DFT results

* trigonal PdTeSe in #164, SL with (m, n) = (4, 4): rVV10 bulk modulus B 59 GPa
* PtCu3 in Pm-3m: LDA DOS near EF (about ±0.4 eV) 0.480 states/eV per atom